Simulation summary

| Formula | Symmetry | Method | Result |
|---|---|---|---|
| La7AgBr12 | R-3 | r²SCAN+rVV10 | average volume per atom 33.8 Å³/atom |
| tetragonal Ti$_4$Ru$_5$Sn | P4/mmm, no. 123 | r2SCAN | reflectance at 450 nm 61 %; reflectance at 550 nm 57 %; reflectance at 633 nm 58 %; reflectance at 650 nm 57 % |
| hexagonal Y$_3$Mg$_3$CuGaAl | P-6, no. 174 | r2SCAN | average partial charge on yttrium by Bader partitioning 1.48 e; average partial charge on magnesium by Bader partitioning 1.29 e; average partial charge on copper by Bader partitioning -3.08 e; average partial charge on gallium by Bader partitioning -2.64 e; average partial charge on aluminum by Bader partitioning -2.62 e |
| cubic Li$_3$UN$_3$ | Pm-3m, no. 221 | r2SCAN | average volume per atom 11.8 Å³/atom |